Calculated properties

V_O + 2 H near the a-HfO$_2$/a-SiO$_2$ interface, d$_{int}$ = 0.3 Å (in a-HfO$_2$, from interface #1) by DFT (r2SCAN) (remark: one site in one model; a lower structure may be missing; the passivant doesn't stay bonded at the defect; a nearby site is lower; a lower state of another sort isn't counted; an unsure charge correction; not checked against measurements) => binding energy of 2 H relative to free atoms (positive = bound), with the Fermi level at the valence band maximum of amorphous HfO$_2$ 7.73 eV
Ga vacancy with added 2 H near the interface of amorphous SiO2 on amorphous InGaZnO4 (model 2), d$_{int}$ = 2.4 Å (in a-InGaZnO$_4$, from interface #1) by DFT (r2SCAN) (remark: one site in one model; includes a wider rearrangement of the stack; not checked against measurements) => binding energy of 2 H relative to free atoms (positive = bound), with the Fermi level at the valence band maximum of amorphous InGaZnO$_4$ 8.77 eV, total energy gain from adding 2 free H atoms, with the Fermi level in the middle of the gap of amorphous InGaZnO$_4$ 8.66 eV
an O vacancy with added 2 H near the interface of amorphous Al2O3 on amorphous InGaZnO4, 2.5 Å into the amorphous InGaZnO4 from interface 2 by HISS (remark: one site in one model; includes a wider rearrangement of the stack; not checked against measurements) => binding energy of 2 H relative to free atoms (positive = bound), with the Fermi level at the conduction band minimum of amorphous InGaZnO$_4$ 4.98 eV